First-principles data

r2SCAN predicts that interstitial O in amorphous InGaZnO4 (at a site where it rests at charge 0 as a peroxide ion, with O bonded to In at 2.22 Å, and O bonded to Ga at 1.92 Å, Ga at 2.08 Å, In at 2.39 Å, Fermi level at the conduction band minimum, against ½O2) (remark: a learned potential made the glass; not checked against measurements, and a related check on crystals missed; one site in one model; includes a lasting rearrangement of the glass) has a formation energy (charge -2) of -0.96 eV. r2SCAN+rVV10 gives one Kr atom in ZrO2 in non-crystalline form (at one cell's bottleneck, in a ring of 5 Zr and 5 O atoms, centred 1.68 Å from the nearest atom of the undisturbed glass, closest contact Kr to O 2.55 Å, at the transition state) (remark: a learned potential made the glass; bonds of the glass change; a lower path may be missing) a harmonic wavenumber of the guest with the glass held still (highest mode) of 220 cm-1 and a harmonic wavenumber of the guest with the glass held still (2nd highest mode) of 200 cm-1. ωB97M-V/SMD//B3LYP-D4 with no outer waters gives the reaction [Al(C3H2O4)(H2O)4]⁺ + C3H2O4²⁻ ⇌ [Al(C3H2O4)2(H2O)2]⁻ + 2 H2O in aqueous solution (ligand, in any protonation state: malonate) (remark: this method missed its lab check; the method's mean absolute error on like measurements is 8.1 log units) a log10 of the binding constant at 25 °C of 19.8 and a standard Gibbs energy of reaction at 25 °C of -113.1 kJ/mol. PBEsol predicts that Au at the C position (AuC) in 4H-carborundum (4H polytype, hexagonal (h) C site, charge +1) (remark: from a small supercell, whose images affect the defect strongly) has an on-site force constant of Au (softest direction) of 15.2 eV/Å², an on-site force constant of Au (intermediate direction) of 15.2 eV/Å² and an on-site force constant of Au (stiffest direction) of 26.6 eV/Å². LC-ωPBE-D3(BJ)/SMD//B3LYP-D4 gives the aqueous cleavage of the Sc-O bond of Sc(OH)F(H2O)-OSc(OH)2(H2O) (a cluster model of Sc2O3) by HF (3 further explicit waters, etchant at 1 mol/L, a path on which the metal first binds the new group) (remark: this method missed its lab check; includes the metal's uptake of water; the metal may hold too few waters; forms with a further bridge, which can be much lower, were left out) a Gibbs energy of the reactant complex relative to the separated reactants (25 °C) of -70.4 kJ/mol, a Gibbs energy of the first transition state relative to the separated reactants (Sc-F forms, 25 °C) of -32.1 kJ/mol, a Gibbs energy of the intermediate relative to the separated reactants (with the bond whole and a new group other than water on the metal, 25 °C) of -97.1 kJ/mol, a Gibbs energy of the second transition state relative to the separated reactants (Sc-O breaks, 25 °C) of -50.5 kJ/mol and a Gibbs energy of the product complex relative to the separated reactants (25 °C) of -85.6 kJ/mol. RPBE//rev-vdW-DF2 gives the formation of Mo(acac)* and O* from MoO(acac)* on the Mo(111) facet (acac: acetylacetonate) an activation barrier from the adsorbed reactant of 0.60 eV. rev-vdW-DF2 gives the reaction H2* → 2 H* on Si-terminated tetragonal MoSi2(112) precovered with 14.5 O per nm² (1.24 nm² cell) (remark: the layer has a lower arrangement that the search missed; the surface itself rearranges; may include a further rebuilding of the surface) a H-H distance in the transition state (breaking bond) of 0.90 Å, a magnitude of the transition state's imaginary frequency (rigid slab) of 774 cm-1, a net Bader charge on the adsorbate in the transition state of -0.20 e and a zero-point correction to the forward barrier of -0.03 eV. PBEsol on rescaled r2SCAN geometries gives a freestanding 0.64-nm-thick (001)-oriented thin film of titanium trialuminide [I4/mmm] (D022 structure, 3 atomic layers, both faces Al-terminated, 300 K, current along [010]) (remark: not checked against measurements) a ballistic conductance per width (Fermi level shifted by -0.2 eV) of 3.10 G₀/nm, a ballistic conductance per width (Fermi level shifted by -0.1 eV) of 3.73 G₀/nm, a ballistic conductance per width (Fermi level shifted by +0.1 eV) of 5.90 G₀/nm and a ballistic conductance per width (Fermi level shifted by +0.2 eV) of 5.86 G₀/nm. r2SCAN-D4//ωB97X-D3(BJ) gives the gas-phase dissociative electron attachment e⁻ + GeH2(tBu) → GeH2⁻ + tBu (remark: not checked against measurements) a thermochemical threshold energy at 0 K of 0.47 eV. transition-state theory on rev-vdW-DF2//r2SCAN+rVV10 gives tetrakis(dimethylamido)hafnium adsorbed on a full inhibitor layer of butanethiol (bound by BuSH + OH* → C4H9S* + H2O; 4.1 per nm²), less one molecule per cell, on model native oxide of Mo: a-MoO3, 4.1 OH nm⁻² (1.46 nm² cell, gas at 10 Pa) (remark: not checked against measurements; one patch of a glass that a learned potential made; with estimated vibrations) a log10 of the equilibrium fractional coverage by the intact molecule, ignoring reactions (250 °C) of -7.7. optB88-vdW//rev-vdW-DF2 gives the surface dissociation step CH2CH* + * → CH2C* + H* on Co/Si-terminated CoSi(100) (remark: the same calculation in rev-vdW-DF2 missed its lab check) an activation barrier from the adsorbed reactant of 1.27 eV. transition-state theory on HSE06-D3(BJ)//r2SCAN+rVV10 gives the reaction N-H* + HfCp2Me2 → N-Hf(C5H5)2Me* + CH4 (HfCp2Me2 = bis(cyclopentadienyl)dimethylhafnium) on AlN(0001) with 0.75 ML NH2 + 0.25 ML NH3 on the surface Al atoms (1.00 nm² cell, gas at 10 Pa) (remark: not checked against measurements; the polar slab has an unscreened field; with estimated vibrations) a Arrhenius activation energy of desorption of the gaseous product (250 °C) of 0.21 eV and a log10 of the rate constant of desorption of the gaseous product in s⁻¹ (250 °C) of 12.1. HSE06-D3(BJ)//r2SCAN+rVV10 predicts that the reaction SiMe3(NMe2) → SiC4H12N* + CH3* (SiMe3(NMe2) = (dimethylamino)trimethylsilane) on bare a-Al2O3 (1.11 nm² cell) (remark: r2SCAN+rVV10 missed its lab check on barriers; one patch of a glass that a learned potential made) has an activation barrier (from the adsorbed state) of 0.93 eV and a transition-state energy (relative to the separated reactants) of -1.05 eV. r2SCAN+rVV10//rev-vdW-DF2 gives CH3-covered Al-terminated γ-TiAl(110) (1.37 nm² cell) (remark: not checked against measurements; the surface itself rearranges; at best metastable in rev-vdW-DF2; may be far too high, as forms that rebuild the surface were set aside; the slab's lower magnetic state isn't used) a mean adsorption energy per adsorbate (negative if bound) (12.4 per nm²) of -1.59 eV. rev-vdW-DF2//r2SCAN+rVV10 gives the reaction Hf(C2H5)2* + 2 F* → Hf vacancy + HfF2(C2H5)2(g) at a top Hf atom (originally bonded to 5 F and 1 O) on amorphous HfO2 with 6.7 F per nm² (1.19 nm² cell) (remark: not checked against measurements; a state may be metastable; one patch of a glass that a learned potential made; the surface is metastable, as it has a lower form) a desorption energy of the etch product of 3.20 eV. rev-vdW-DF2 on r2SCAN+rVV10 geometries predicts that a single Sb atom on free-standing graphene with an N-doped divacancy (4 rim C atoms replaced by N) (remark: not checked against measurements) has a barrier to pass through the sheet from where it lands of 3.32 eV.